Computed values

* trimolybdenum silicide (Mo$_3$Si) (Pm$\bar{3}$n), randomly distributed Mo_Si substitutional defects, concentration 25% on the silicon sublattice, 6.2 per 100 sites overall: LDA on PBEsol geometries DOS at E$_F$ 0.60 states/(eV atom)
* gaseous CHF2I, name: difluoroiodomethane: binary-encounter-Bethe (BEB) theory on Hartree-Fock orbitals with an ωB97M-V threshold (remark: not checked against measurements) total electron-impact ionization cross section at 12 eV 0.735 Å², total electron-impact ionization cross section at 15 eV 1.91 Å², total electron-impact ionization cross section at 20 eV 3.53 Å², total electron-impact ionization cross section at 30 eV 5.98 Å², total electron-impact ionization cross section at 50 eV 8.05 Å², total electron-impact ionization cross section at 70 eV 8.53 Å²
* Y adatom on Al/Y-terminated D019 Al3Y(0001), without surface reconstruction: PBEsol + transition-state theory with r2SCAN vibrations (remark: the same calculation in r2SCAN missed its lab check on pure metals' adatoms; this ideal face wouldn't be stable in equilibrium) lg D$_{defect}$ (D in cm²/s, 300 °C) -14.7, log₁₀ δD (surface mass transport, cm³/s, 100 °C, stoichiometric) -37.6, log₁₀ δD (surface mass transport, cm³/s, 300 °C, stoichiometric) -27.4, log₁₀ δD (surface mass transport, cm³/s, 400 °C, stoichiometric) -24.6
* CNH(ads) on β-Mo$_2$N(001) (Mo/N-term.): optB88-vdW//rev-vdW-DF2 (remark: the same calculation in rev-vdW-DF2 missed its lab check; the program warned about an electronic state) formation energy relative to CH$_4$(g), NH$_3$(g) and H$_2$(g) 0.90 eV